Task: estimate the MACE-MPA-0 (machine-learned potential) result for SrRu2S4O2 (C2) (remark: doubtful: it relaxed to a cell whose proportions differ from the given one's by over 8%; without LO-TO splitting).
Answer: ω_max(Γ) 434 cm^-1

Task: estimate the PBEsol result for PtSi4C4Sn (P3m1, No. 156) (+1.5% isotropic strain within the (11-20) plane) (remark: without LO-TO splitting).
Answer: ω_max(Γ) 862 cm^-1

Q: What does HSE06 give for RhW (Pmma, No. 51) (remark: without LO-TO splitting)?
A: The ω_max(Γ) is 220 cm^-1.

Q: What does BEEF-vdW give for BiCaBaF (P4/nmm, No. 129) (remark: without LO-TO splitting)?
A: The ω_max(Γ) is 208 cm^-1.

Q: What does r2SCAN give for ZrGe (Fm-3m) (remark: without LO-TO splitting)?
A: The ω_max(Γ) is 244 cm^-1.

Task: estimate the r2SCAN result for WGe2 (I4/mmm, No. 139) (under uniaxial strain of -1% in the [110] direction) (remark: without LO-TO splitting).
Answer: ω_max(Γ) 271 cm^-1

Task: estimate the r2SCAN result for AlSc2N3 (C2/m, No. 12) (remark: without LO-TO splitting).
Answer: ω_max(Γ) 765 cm^-1

Q: What does r2SCAN+D3(BJ) give for Sn3SeS5 (R3, No. 146) (remark: without LO-TO splitting)?
A: The ω_max(Γ) is 336 cm^-1.

Q: What does PBEsol give for AgSbSe (Pnma) (remark: without LO-TO splitting)?
A: The ω_max(Γ) is 221 cm^-1.

Q: What does HSE06 give for SnZnAg2S4 (Pc, No. 7) ((001) biaxial strain, ε_∥ = +1.5%, ε_⊥ = 0) (remark: without LO-TO splitting)?
A: The ω_max(Γ) is 349 cm^-1.

Q: What does r2SCAN give for Al2Ga2In3As7 (R3m, No. 160) (remark: without LO-TO splitting)?
A: The ω_max(Γ) is 374 cm^-1.

Q: What does HSE06 give for MgZn4S3Te2 (Imm2) (remark: without LO-TO splitting)?
A: The ω_max(Γ) is 354 cm^-1.

Q: What does MACE-MPA-0 (machine-learned potential) give for TiZr2Cu3N6 (C2/m, No. 12) (remark: without LO-TO splitting)?
A: The ω_max(Γ) is 624 cm^-1.

Task: estimate the PBEsol result for Sr6S5Se (C2/m) (remark: without LO-TO splitting).
Answer: ω_max(Γ) 237 cm^-1

Task: estimate the PBEsol result for Bi4MgO8 (P-1, No. 2) (remark: without LO-TO splitting).
Answer: ω_max(Γ) 526 cm^-1

Q: What does optB88-vdW give for delafossite ScCuO2 (R-3m) (+1% biaxial strain in the (11-20) plane) (remark: without LO-TO splitting)?
A: The ω_max(Γ) is 658 cm^-1.